RbInSn3Ge2 [Cmc21] by DFT (r2SCAN) -> volume 30.3 Å³ per atom
CuAuBe2 [Fm-3m] by DFT (r2SCAN) -> volume 11.2 Å³ per atom